Compound & Symmetry & Case & Method & Result \\
\hline
In$_{5}$NP$_{2}$As$_{2}$ & R3m, #160 & -2.4% biaxial strain parallel to (0001) & r2SCAN+SOC & V/N 23.8 A^3/atom \\
SnHf$_{2}$SiO$_{8}$ & Immm, #71 & - & r2SCAN meta-GGA & CBM effective mass 0.42 m_e \\
TaNb$_{2}$N$_{5}$ & Cmc2$_{1}$, #36 & - & DFT (PBEsol) & bulk modulus 241 GPa \\
LiGeP & R3m & - & PET-OMAD-S (machine-learned potential) & V/N 22.7 A^3/atom \\
In$_{3}$GaP$_{3}$As & Pm, #6 & at 6 GPa & PET-MAD-S 1.6 (machine-learned potential) & lowest Γ-point phonon frequency excluding acoustic modes (imaginary reported as negative) 51.40 cm^-1 \\
LuScN2 & C2/m & - & HSE06 hybrid DFT & calculated E$_{g}$^dir 1.427 eV \\
TaNbS$_{2}$Se$_{2}$ & P3m1, #156 & - & rVV10 & near-Fermi-level density of states (DOS, window half-width ≈ 0.2 eV) 0.898 states/eV per atom \\
ZrTiZnN & P2/m, #10 & - & HSE06 hybrid DFT & V/N 14.7 A^3/atom \\
In$_{2}$GaBBi$_{2}$Sb$_{2}$ & Pmm2, #25 & - & PET-OMAD-S (machine-learned potential) & formation energy from the elements 0.23 eV atom⁻¹ \\
Ba3ZrSnPbO9 & P3m1 & - & DFT (PBEsol) & V/N 14.7 A^3/atom \\
TaNb$_{2}$P$_{5}$ & Cmc2$_{1}$, #36 & - & PET-OMat-S (machine-learned potential) & isotropic shear modulus μ (Hill approximation) 40.11 GPa; isotropic Young's modulus in the Voigt–Reuss–Hill (VRH) scheme 98.68 GPa; Hill-averaged Poisson ratio 0.230; longitudinal sound speed in the polycrystalline material 4.479 km/s; S-wave velocity of the polycrystalline material 2.652 km/s; Debye temperature Θ$_{D}$ from the average sound velocity 327.9 K \\
La$_{3}$Y$_{3}$Zn$_{3}$AlTl$_{2}$ & Imm2, #44 & - & TM & near-Fermi-level density of states (DOS, window half-width ≈ 0.4 eV) 0.772 states/eV per atom \\